We ran transition-state theory on HSE06-D3(BJ)//r2SCAN+rVV10 with a ωB97M-V cluster correction on the etch step (*O)3SiBr + HF(g) → (*O)3SiF + HBr(g) (HF replacing Br) on SiO2(101) surface in the α-cristobalite phase with a silanol number of 4.9 OH/nm² (single silanols) (A_cell = 1.63 nm²) (remark: r2SCAN+rVV10 missed its lab check on barriers) and found that its log10 of the rate constant of crossing the barrier in s⁻¹ (from the adsorbed state, 25 °C) is -16.1, its log10 of the rate constant of crossing the barrier in s⁻¹ (from the adsorbed state, 250 °C) is -3.9 and its log10 of the rate constant of crossing the barrier in s⁻¹ (from the adsorbed state, 600 °C) is 2.6. When the reaction O-H* + SiH2Cl2 → O-SiH2Cl* + HCl (first ligand exchange) on chlorinated α-Al2O3(0001), with 5.1 terminal Cl and 5.1 bridging OH per nm² (1.37 nm² cell) is calculated with transition-state theory on r2SCAN+rVV10 (remark: this method missed its lab check on barriers), the log10 of the rate constant of crossing the barrier in s⁻¹ (from the adsorbed state, 300 °C) is -7.1 and the log10 of the rate constant of crossing the barrier in s⁻¹ (from the adsorbed state, 400 °C) is -4.4. We ran transition-state theory on HSE06-D3(BJ)//r2SCAN+rVV10 on the reaction AsH* → As* + H* (decomposition of an adsorbed fragment; the group's H moves to a surface Si atom that is two bonds from its site) bridging the two atoms of one dimer (Si and Si) on otherwise bare Si(001)-(2×1) (in-plane supercell area 2.36 nm²) (remark: r2SCAN+rVV10 missed its lab check on barriers; a spin crossing wasn't calculated; the path was followed in a higher electronic state) and found that its log10 of the rate constant of crossing the barrier in s⁻¹ (400 °C) is 7.1, its log10 of the rate constant of crossing the barrier in s⁻¹ (600 °C) is 8.4, its log10 of the rate constant of crossing the barrier in s⁻¹ (800 °C) is 9.2 and its log10 of the rate constant of crossing the barrier in s⁻¹ (1000 °C) is 9.8. When the reaction In(CH3)3(g) → In(CH3)2* + CH3* (dissociative adsorption) at two bonded surface atoms (bare Ge and bare Ge) on otherwise hydrogen-terminated Ge(110) surface (in-plane supercell area 1.36 nm²) is calculated with transition-state theory on HSE06-D3(BJ)//r2SCAN+rVV10 (remark: r2SCAN+rVV10 missed its lab check on barriers), the log10 of the rate constant of crossing the barrier in s⁻¹ (from the adsorbed state, 300 °C) is 11.0, the log10 of the rate constant of crossing the barrier in s⁻¹ (from the adsorbed state, 400 °C) is 11.2 and the log10 of the rate constant of crossing the barrier in s⁻¹ (from the adsorbed state, 500 °C) is 11.2. When the reaction N-H* + HfBr4 → N-HfBr3* + HBr (first ligand exchange) on β-Si3N4(0001) terminated with 6.0 NH2 and 6.0 NH groups per nm² (in-plane supercell area 1.50 nm²) is calculated with transition-state theory on HSE06-D3(BJ)//r2SCAN+rVV10 (remark: r2SCAN+rVV10 missed its lab check on barriers; a lower path may exist; the products lie above the transition state), the log10 of the rate constant of crossing the barrier in s⁻¹ (from the adsorbed state, 100 °C) is 4.0, the log10 of the rate constant of crossing the barrier in s⁻¹ (from the adsorbed state, 200 °C) is 5.7, the log10 of the rate constant of crossing the barrier in s⁻¹ (from the adsorbed state, 300 °C) is 6.8 and the log10 of the rate constant of crossing the barrier in s⁻¹ (from the adsorbed state, 400 °C) is 7.5.